Calculated properties

We ran PBE0-D3(BJ) on the gas-phase reaction CoCp(CO)2 → Co(CO)2 + Cp and found that its shortest Co-C distance to the leaving ligand in the reactant is 2.056 Å, its longest Co-C distance to the leaving ligand in the reactant is 2.095 Å, its total Wiberg-Mayer bond order to the leaving ligand is 1.05, its Bader charge on the leaving ligand in the reactant is -0.23 e and its electronic dissociation energy to unrelaxed fragments is 444 kJ/mol.